Simulation summary

Q: What does HSE12s give for the (001) facet of Ta5Ru6Pt (space group Immm) (film 12.7 angstroms in thickness)?
A: The work function Φ is 4.73 eV.

Task: estimate the r2SCAN result for a substitutional Zr impurity at the Ti site (14-fold site) in Ti2Sn (space group P63/mmc) (1 out of 24).
Answer: ΔE_sub -0.24 eV

Task: estimate the mBEEF result for Ta5W2VC8 (space group Cm).
Answer: DOS near EF (about ±0.4 eV) 0.341 states/eV per atom

Task: estimate the r2SCAN result for Ge substituting for Si in SrCu3Si2 (space group P63/mmc) (1 in 12).
Answer: ΔE_sub -0.03 eV

Q: What does PBEsol+DMFT give for a substitutional Pb impurity at the Fe site in K2TlFeO4 (space group I-4) (1 out of 4) (remark: not the ground state)?
A: The largest persistent d-electron local moment in the paramagnet is 4.615 μ_B and the largest instantaneous d-shell moment m_inst is 4.652 μ_B.

Q: What does r2SCAN give for the neutral Mn vacancy in TiMnGaC (space group P-6m2) (supercell of 32 atoms)?
A: The DOS near EF (about ±0.4 eV) is 0.465 states/eV per atom, the spin polarisation near the Fermi level is 15.34 %, the net spin magnetic moment per cell is 14.1 μ_B and the maximum local spin moment is 2.434 μ_B.

Q: What does r2SCAN give for the (100) surface of BeCu2Br4 (space group I-42m) (14.0 Å film)?
A: The surface formation energy is 0.15 J/m².

Task: estimate the r2SCAN result for the (11-20) surface of CoPbO6At (space group P312) (7.8 Å film).
Answer: maximum local spin moment 1.085 μ_B